DFT results

According to r2SCAN meta-GGA, Y6Se2S3 in R-3m has a relative change in magnetic moment per unit volumetric strain, (dM/M)/(dV/V) of -1.89 and a modulus of hydrostatic compression of 80.5 GPa.
At the r2SCAN meta-GGA level, SrCoAs₂ in #63 shows a formation energy of -0.69 eV atom⁻¹.